[PBEsol ΔSCF on HSE06 geometries] amorphous HfO2 on amorphous SiO2, Si atom (bonded to 1 H at 1.59 Å and 4 O at 1.64 to 1.81 Å; bonded to the added H; 2.4 Å into the amorphous SiO2 from the interface) at interstitial H (charge -1; 0.9 Å into the amorphous SiO2 from the interface) in a stack (remark: atoms' shifts narrowly missed their lab check; one small model of the interface; the frozen core made Si's shifts 12% too large in test molecules): final-state (screening) part of the Si 2p shift (relative to the mean line inside the amorphous SiO2 without the defect) = -0.46 eV